First-principles data

| crystal | symmetry | theory | result |
|---|---|---|---|
| orthorhombic MoNbHf | Amm2 | r2SCAN meta-GGA | enthalpy of formation -0.1 eV per atom |
| monoclinic Au2EuCe | P21/m | r2SCAN meta-GGA | μ_0M_s 0.92 T; spin polarization ratio at the Fermi level 31 % |
| SrAlRuO6 | P312 | r2SCAN meta-GGA | average spin moment per Ru atom including induced moments 1 Bohr magnetons |
| orthorhombic ZnSe2O5 | Pbcn | r2SCAN meta-GGA | electron effective mass along c 1.0 m0; me* along b 1.2 m0; a-axis electron effective mass 4.5 m0 |